Simulation summary

crystal	space group	system	experiment	theory	remark	result
tetragonal GeSnO2	P4mm	-	-	LDA	-	average volume per atom 15 Å^3/atom
orthorhombic Sn2MgO3	Cmm2	-	-	PBE+D3(BJ)	doubtful	cell length b 16.25 Å
tetragonal CaGeF4	P4/nmm	-	-	PET-MAD-S 1.6+D3(BJ) (machine-learned potential)	-	average volume per atom 13 Å^3/atom
orthorhombic Ta5NbC6	Pmmm	-0.75% isotropic strain within the (001) plane	-	GGA-PBEsol	-	average volume per atom 11 Å^3/atom
In2Te3 (indium sesquitelluride)	-	free-standing 2D crystal	-	PBE+D3(BJ)	-	electronic density of states near the Fermi level (within about 0.2 eV) 0.400 states/eV per atom
monoclinic Y3Sc4N7	C2/m	-1.2% isotropic strain within the (001) plane	-	GGA-PBE	-	unit cell dimension a 10.88 Å; cell length b 3.274 Å; unit-cell edge length c 10.03 Å; calculated density 5.089 g cm⁻³; average nearest-neighbour interatomic distance 2.283 Å; minimum first-shell coordination distance d_min of Y 2.325 Å
alpha-tin(II) oxide	-	+2.4% isotropic strain within the (001) plane	unstrained SnO (P4/nmm): band gap = 0.7 eV (indirect, approximate)	r2SCAN+rVV10	-	calculated band-gap energy 0.5 eV
orthorhombic FeCoPdNi	Pmmm	-1.5% [010] uniaxial strain	-	SevenNet-l3i5 (machine-learned potential)	-	average volume per atom 12 Å^3/atom